DFT results

When the reaction Ru(EtCp)2 → Ru(EtCp)* + EtCp* (Ru(EtCp)2 = bis(ethylcyclopentadienyl)ruthenium) on aminated monoclinic HfO2(001), with 3.8 bridging NH2 and 3.8 bridging OH per nm² (1.06 nm² cell) is calculated with optB88-vdW//r²SCAN+rVV10 (remark: not checked against measurements; the slab has a lower form), the energy of the adsorbed products relative to the separated reactants, with surface annealing is 1.73 eV.
We ran r²SCAN+rVV10 on the reaction MoO2Br* + H2 → MoHOBr(OH)* on O-terminated TiN(111) (a complete O layer on the sites of the next N layer, H on a third of the O) carrying the product of O-H* + MoO₂Br₂ → O-MoO₂Br* + HBr (slab cell with a surface area of 0.93 nm²) (remark: other bonds change too; the reference surface relaxed to a lower form) and found that its net Bader charge of the reacting Mo atom at the TS is 2.22 e and its net Bader charge of the reacting O atom at the TS is -1.16 e.